Calculated properties

* AlRu₂Nb [P4/mmm]: DFT (PBEsol) density of states within about 0.2 eV of the Fermi energy 0.312 states/eV per atom, mean Fermi speed 4.411 10⁵ m/s
* Al₂ZnNi [P2₁/m], under biaxial strain of +1% in the (010) plane: DFT (PBE) V/N 14 Å³ per atom
* BeF2 [P6222]: DFT (r2SCAN) relative energy E_rel (reference: P3121 structure) 12.67 meV per atom
* PbSiGe₂ [P3m1], at 4.5 GPa: PET-MAD-S 1.6 (machine-learned potential) V/N 25 Å³ per atom